DFT results

Formula  Space group  System  observed  Functional  Remark  Static dielectric constant ε_0
YInN2  P3m1  -  -  PBEsol  doubtful  14.1
Ga2AlP2N  I-4m2  -  -  PBEsol  doubtful  15.0
KN3 (potassium azide)  R-3m  -  KN3 (I4/mcm): static permittivity = 6.9  PBEsol  -  4.5
AlYO3  P3m1  -  AlYO3 (Pnma): static permittivity = 16 (298 K)  PBEsol  -  13.4
Na8S3O  Pm-3m  -  -  PBE  -  8.7
MgZn2SSe2  I-4m2  -  -  PBEsol  -  8.9
ScInN2  P3m1  -  -  PBEsol  -  13.1
rhombohedral sodium azide  -  started as R-3m  static permittivity = 6.4  PBEsol  -  5.0
β-trimagnesium diarsenide  P-3m1  -  -  PBEsol  doubtful  23.3
HfSiC2  R3m  -  -  PBEsol  doubtful  17.0
rock-salt barium monosulfide  -  -0.8% biaxial strain in the (110) plane  unstrained BaS (Fm-3m): static permittivity = 11.3  PBEsol  -  14.3
HfNiGe  F-43m  -  -  PBEsol  doubtful  24.0
Mg2SiGeO6  R3  -  -  PBEsol  -  10.1
GaAl2P2As  I-4m2  -  -  PBEsol  -  11.7
ScYN2  R3m  -  -  PBEsol  -  13.3
Al3P2As  P3m1  -  -  PBEsol  -  10.9
rock-salt calcium monosulfide  Fm-3m  -  static permittivity = 9.3  LDA  -  11.4
YAlN2  P3m1  -  -  PBEsol  -  12.2
GaYN2  P-4m2  -  -  PBEsol  -  13.5
BPSe4  I-4  -  -  PBEsol  -  10.1
Al4Sb3As  P-43m  -  -  PBEsol  doubtful  13.2
Ca4Te3Se  Pm-3m  -  -  PBEsol  -  14.8
SrHgO2  R-3m  -  -  PBEsol  -  7.3
half-Heusler TaFeSb  F-43m  -  -  PBEsol  -  35.6